Calculated properties

[transition-state theory on ωB97M-V//r2SCAN+rVV10] amorphous HfO2 with 6.7 OH/nm², tris(cyclopentadienyl)lanthanum adsorbed on a full inhibitor layer of butanethiol (bound by BuSH + OH* → C4H9S* + H2O; 3.3 per nm²), surface cell area 1.19 nm² (remark: not checked against measurements; one patch of a glass that a learned potential made; with estimated vibrations): Arrhenius desorption activation energy of the intact molecule at 250 °C = 1.48 eV, log10(k_des/s⁻¹) for molecular desorption at 150 °C = 1.4, log10(k_des/s⁻¹) for molecular desorption at 250 °C = 4.8, log10(k_des/s⁻¹) for molecular desorption at 350 °C = 7.1
[transition-state theory on optB88-vdW//r2SCAN+rVV10] bare Ru(0001), Si(NCO)4 adsorbed, 1.01 nm² cell (remark: not checked against measurements): Arrhenius desorption activation energy of the intact molecule at 250 °C = 2.31 eV, log10(k_des/s⁻¹) for molecular desorption at 150 °C = -4.6, log10(k_des/s⁻¹) for molecular desorption at 250 °C = 0.7, log10(k_des/s⁻¹) for molecular desorption at 350 °C = 4.3, log10(k_des/s⁻¹) for molecular desorption at 450 °C = 6.8
[transition-state theory on optB88-vdW//r2SCAN+rVV10] amorphous SiO2 with 4.1 OH/nm², bis(ethylcyclopentadienyl)ruthenium adsorbed on a full inhibitor layer of (dimethylamino)dimethyl(3,3,3-trifluoropropyl)silane (bound by SiMe2(C2H4CF3)(NMe2) + H* → SiC5H10F3* + C2H7N; 2.1 per nm²), less one molecule per cell,, surface cell area 1.45 nm² (remark: not checked against measurements; one patch of a glass that a learned potential made; the slab has a lower form; with estimated vibrations): Arrhenius desorption activation energy of the intact molecule at 250 °C = 1.36 eV, log10(k_des/s⁻¹) for molecular desorption at 150 °C = 2.0, log10(k_des/s⁻¹) for molecular desorption at 250 °C = 5.2, log10(k_des/s⁻¹) for molecular desorption at 350 °C = 7.2
[transition-state theory on rev-vdW-DF2//r2SCAN+rVV10] clean (111) facet of Cu, RuO4 adsorbed on a full inhibitor layer of butyltrihydroxysilane (bound by Si(nBu)(OH)3 → SiC4H11O3* + ½ H2; 5.4 per nm²), surface cell area 1.48 nm² (remark: not checked against measurements; the reference layer relaxed to a lower form; with estimated vibrations): Arrhenius desorption activation energy of the intact molecule at 250 °C = 0.26 eV, log10(k_des/s⁻¹) for molecular desorption at 150 °C = 12.3, log10(k_des/s⁻¹) for molecular desorption at 250 °C = 12.9
[transition-state theory on r2SCAN+rVV10] bare TiN(100), Mo(CO)6 adsorbed on a full inhibitor layer of bis(dimethylamino)dimethylsilane (bound by SiMe2(NMe2)2 → SiC4H12N* + C2H6N*; 1.1 per nm²), 1.78 nm² cell (remark: not checked against measurements; with estimated vibrations): Arrhenius desorption activation energy of the intact molecule at 250 °C = 0.72 eV, log10 of the pre-exponential factor for molecular desorption in s⁻¹ at 250 °C = 19.7, log10(k_des/s⁻¹) for molecular desorption at 150 °C = 11.1, log10(k_des/s⁻¹) for molecular desorption at 250 °C = 12.8
[transition-state theory on r2SCAN+rVV10] clean (110) facet of W, tetrakis(dimethylamido)hafnium adsorbed on a full inhibitor layer of (3-aminopropyl)triethoxysilane (bound by APTES → SiC7H18NO2* + C2H5O*; 1.3 per nm²), less one molecule per cell,, surface cell area 1.48 nm² (remark: not checked against measurements; the inhibitors move aside, over an unknown barrier; with estimated vibrations): Arrhenius desorption activation energy of the intact molecule at 250 °C = 2.60 eV, log10 of the pre-exponential factor for molecular desorption in s⁻¹ at 250 °C = 23.7, log10(k_des/s⁻¹) for molecular desorption at 150 °C = -7.4, log10(k_des/s⁻¹) for molecular desorption at 250 °C = -1.4, log10(k_des/s⁻¹) for molecular desorption at 350 °C = 2.6